Calculated properties

PBEsol run on orthorhombic NaIn2 (Imma) finished: logarithmically averaged phonon energy ħω_log = 5.0 meV, λ_L (clean limit) = 63 nm, superconducting coherence length in the clean limit = 243 nm, spread of SC gap Δ(k) over the FS = 58 %, product λ⟨ω²⟩ of EPC constant and mean square phonon frequency = 53 meV²
PBEsol run on monoclinic La2Cu (C2/m) finished: logarithmically averaged phonon energy ħω_log = 6.0 meV, λ_L (clean limit) = 95 nm, superconducting coherence length in the clean limit = 35 nm, spread of SC gap Δ(k) over the FS = 24 %, product λ⟨ω²⟩ of EPC constant and mean square phonon frequency = 65 meV²